Simulation summary

1. LiFePd$_{2}$ (P4/mmm, no. 123): r²SCAN density 8.50 g/cm3, energy relative to competing phases -2 meV/atom, cohesive energy per atom 3.89 eV per atom, Fermi-level density of states 0.31 per eV per atom
2. U$_{2}$W$_{3}$Si$_{4}$ (P2$_{1}$/c, no. 14): r²SCAN density 12.55 g/cm3, energy relative to competing phases -43 meV/atom, cohesive energy per atom 6.29 eV per atom, Fermi-level density of states 0.67 per eV per atom
3. SbI$_{3}$Cl$_{8}$ (P$\bar{1}$, no. 2): r2SCAN+rVV10 density 3.50 g/cm3, energy relative to competing phases -16 meV/atom, cohesive energy per atom 2.07 eV per atom
4. double perovskite Cs2NaFeCl6 (Fm-3m): r2SCAN+rVV10 density 3.43 g/cm3, energy relative to competing phases -8 meV/atom, cohesive energy per atom 3.47 eV per atom
5. Pd$_{3}$Ga (Pnma, no. 62): PBE density 10.62 g/cm3, energy relative to competing phases 11 meV/atom, cohesive energy per atom 3.92 eV per atom, Fermi-level density of states 0.53 per eV per atom
6. CsFeO$_{2}$ (P4$_{1}$2$_{1}$2, no. 92): r²SCAN density 4.93 g/cm3, cohesive energy per atom 4.54 eV per atom
7. quaternary Heusler MnFeCoGa: r²SCAN density 8.19 g/cm3, energy relative to competing phases 156 meV/atom, cohesive energy per atom 3.94 eV per atom, Fermi-level density of states 0.44 per eV per atom
8. Lu(OH)3 (Pm): r2SCAN+D4 density 5.50 g/cm3, energy relative to competing phases 53 meV/atom
9. TlO (R-3m): r²SCAN density 11.01 g/cm3, energy relative to competing phases 39 meV/atom, cohesive energy per atom 3.17 eV per atom
10. La$_{2}$MgNiO$_{6}$ (R$\bar{3}$, no. 148): r²SCAN density 6.66 g/cm3, energy relative to competing phases -45 meV/atom, cohesive energy per atom 5.95 eV per atom
11. HgAu$_{2}$S$_{2}$ (P4$_{1}$, no. 76): r2SCAN+rVV10 density 9.47 g/cm3, cohesive energy per atom 2.99 eV per atom
12. Ba$_{5}$Mo$_{2}$Tc$_{2}$O$_{15}$ (P6$_{3}$mc, no. 186): r2SCAN+U density 6.54 g/cm3, energy relative to competing phases 24 meV/atom
13. Fe$_{3}$Ru$_{2}$F$_{15}$ (P$\bar{1}$, no. 2): r2SCAN+rVV10 density 4.60 g/cm3, energy relative to competing phases 31 meV/atom, cohesive energy per atom 4.37 eV per atom, Fermi-level density of states 0.19 per eV per atom
14. ScNb$_{3}$S$_{6}$ (P6$_{3}$22, no. 182): r²SCAN density 4.52 g/cm3, cohesive energy per atom 5.71 eV per atom
15. NaFe$_{4}$Nb$_{3}$O$_{12}$ (P1, no. 1): r2SCAN+U density 4.67 g/cm3
16. kesterite-type ZnAg₂GeS₄: r²SCAN density 4.66 g/cm3, energy relative to competing phases -19 meV/atom, cohesive energy per atom 3.35 eV per atom [experiment: ZnAg2GeS4 (tetragonal): density 4.6799 g/cm³ (calculated from X-ray lattice parameters)]